First-principles data

Within r²SCAN, Ti3Cu3O (Fd-3m) is found to have an energy of formation of -0.91 eV/atom.